Simulation summary

DFT-PBEsol gives the (100) surface of ScSbTe in I4/mmm (6.2 Å film) a work function of 4.64 eV.
BLYP predicts that Ca$_3$Al$_2$Ge$_4$(110) in C2/m (7.7 Å thick film) has a work function of 2.70 eV.
DFT-HSE06 predicts that a (010)-oriented film of ReFeP (thickness of about 8 Å, with substitution of the outermost Fe by Cr) (remark: doubtful) has a work function of 4.26 eV.
DFT-HSE06 gives MgIn$_3$Sn$_2$(010) in Cmmm (7.1 Å thick film) a work function of 4.04 eV.
DFT-HSE06 predicts that a (100)-oriented film of Fe$_7$Ni$_3$ (~13 Å thick ({110} of the parent cubic lattice)) has a work function of 4.23 eV.
DFT-HSE06 gives a (001)-oriented film of MgPd$_2$As (≈8-Å-thick layer, indices in the ordered crystal's lattice basis) a work function of 4.56 eV.
r²SCAN+rVV10 predicts that YbPt$_3$(111) in Pm$\bar{3}$m (9.3 Å thick film) has a work function of 4.33 eV.
r²SCAN+SOC gives RhPd$_5$(101) in P4/mmm (8.0 Å thick film) a work function of 4.83 eV.
PBEsol+SOC predicts that a (110) film of RhPt4 (about 9 Å thick ({210} on the underlying cubic axes), with Pd for the outermost Pt) has a work function of 4.98 eV.
DFT-HSE06 predicts that the (110) surface of WPt4 in I4/m (13.2 Å film) has a work function of 5.00 eV.
DFT-PBEsol gives CoCu$_2$(11$\bar{2}$0) in P$\bar{6}$m2 (4.9 Å thick film) a work function of 4.53 eV.
DFT-r2SCAN gives La$_2$ZnIn(110) in P4/mmm (13.3 Å thick film) a work function of 3.13 eV.
DFT (LDA) gives the (001) surface of Ti6CrGa5 in Immm (12.0 Å film) a work function of 4.18 eV.
GAM gives a magnesium substitutional on silver (Mg$_\text{Ag}$) in a sheet of silver tetrachloroaurate (AgAuCl$_4$) (1/6 substitution) a work function of 6.02 eV.
optPBE-vdW gives SrYSb(100) in I4/mmm (9.5 Å thick film) a work function of 3.27 eV.
DFT-HSE06 predicts that La$_3$Ga$_3$Ge(010) in Imm2 (6.6 Å thick film) has a work function of 3.39 eV.